Simulation summary

[HSE06] Si, Tc at a substitutional site (Tc_Si), charge 0, spin 1/2, about D2d symmetry, nucleus: Tc with 4 Si at 2.37 Å, part of the defect and with the most spin (remark: transition-metal guests' couplings missed their lab check; the orbital term is left out, and may be large): ⁹⁹Tc HFC tensor principal component closest to zero = 23.9 MHz, middle-magnitude principal component of the technetium-99 hyperfine interaction = -251 MHz, ⁹⁹Tc principal hyperfine coupling constant of largest magnitude = -251 MHz, core-polarisation contribution to the ⁹⁹Tc Fermi contact term = -70.2 MHz